Pd2P4S11O (P2)
functional: MACE-MPA-0 (machine-learned potential)
remark: doubtful: the cell and its end members may not have kept one structure
energy relative to the composition-weighted average of PdP2O6 and PdP2S6 in their Pmna forms: 17.4 meV/atom